Task: estimate the r²SCAN+rVV10 result for a surface Al atom (bonded to 3 O, and to N of the adsorbate; 0.3 Å above the adsorbate-free surface's top heavy atom) beside intact adsorbed NMe3 on clean (0001) face of Al2O3 in the alpha phase (adsorbate coverage of 0.73 per nm²).
Answer: bond length Al-O 1.72 Å and bond length Al-N (to the adsorbate) 1.97 Å

Q: What does r²SCAN+rVV10 give for an Al atom (in C4H10AlO; bonded to O and C, and to 3 N of the surface) of the adsorbed product of the step N-H* + AlMe2(OiPr) → N-AlMe(OiPr)* + CH4 on β-Si3N4 (0001) facet functionalized with NH2 at 6.0/nm² and NH at 6.0/nm² (adsorbate coverage of 0.67 per nm²) (remark: the product may have lower forms)?
A: The bond length Al-O is 1.80 Å, the bond length Al-C is 2.00 Å, the shortest bond length Al-N (to the surface) is 1.88 Å, the longest bond length Al-N (to the surface) is 2.26 Å and the height above the adsorbate-free surface's top heavy atom is 0.2 Å.

Task: estimate the r2SCAN result for a substitutional Al impurity at the Si site in sinoite (Si2N2O) (charge state -1, C1 symmetry).
Answer: bond length Al-O (at the defect) 1.717 Å and net spin moment 0 μB

Task: estimate the r²SCAN+rVV10 result for an Al atom (in C5H14AlO; bonded to O and 2 C, and to O of the surface) of reacted AlMe2(OiPr) (turned into C5H14AlO (with H from the slab, on O)) on TiN(111) with a mixed O/OH termination (O:OH = 2:1) filling all sites of the next N layer (adsorbate coverage of 1.08 per nm²) (remark: an idealized termination; other products may be lower).
Answer: bond length Al-O 1.85 Å, bond length Al-C 1.97 Å, bond length Al-O (to the surface) 1.82 Å and height above the adsorbate-free surface's top heavy atom 1.9 Å

Q: What does r²SCAN+rVV10 give for an Al atom (in C3H9AlNO; bonded to O and N, and to 2 N of the surface) of the adsorbed product of the step N-AlMe(OiPr)* + NH3 → N-Al(NH2)(OiPr)* + CH4 (earlier: AlMe2(OiPr) monomer binds at N-H and loses Me as CH4) on AlN(10-10) surface with every topmost Al capped by one NH2 and every topmost N by one H (adsorbate coverage of 1.08 per nm²) (remark: the product may have lower forms)?
A: The bond length Al-O is 1.76 Å, the bond length Al-N is 1.82 Å, the shortest bond length Al-N (to the surface) is 1.90 Å, the longest bond length Al-N (to the surface) is 1.93 Å and the height above the adsorbate-free surface's top heavy atom is 0.1 Å.

Q: What does r²SCAN+rVV10 give for an Al atom (bonded to 3 O) of gaseous trimethoxoaluminium (Al(OMe)3) (isolated molecule)?
A: The bond length Al-O is 1.68 Å.